We ran r²SCAN on β′-Eu2Mo3O12 and found that its average Bader volume of Eu is 15.4 Å3, its average Bader volume of Mo is 11.4 Å3 and its average Bader volume of O is 17.8 Å3. We ran HSE on CsYbSe2 (space group P6_3/mmc) and found that its calculated band-gap energy is 1.62 eV. When YPt3Ga2 (space group P6/mmm) is calculated with r²SCAN, the real part of the dielectric function at 633 nm is -0.51 and the imaginary part of the dielectric function at 633 nm is 12. When Ba2PdUS5 (space group Cmc21) is calculated with r2SCAN+rVV10, the saturation magnetisation μ_0M_s is 0.064 T and the spin polarization of the density of states at the Fermi level is 36 %. We ran r²SCAN on YTiIr2Al (space group I-4m2) and found that its interband ε_2 at 3 eV is 15 and its interband ε_2 at 5 eV is 9.9. We ran HSE on LaPd2O4 (space group I4_1/a) and found that its calculated band-gap energy is 0.00 eV. We ran r²SCAN on C18H16N2 (space group P-1) and found that its r2SCAN E_g w/o SOC is 2.24 eV. We ran r²SCAN on Ni3Pt12Al (space group P4/mmm) and found that its average Bader volume of Ni is 9.9 Å3, its average Bader volume of Pt is 16.3 Å3 and its average Bader volume of Al is 4.9 Å3.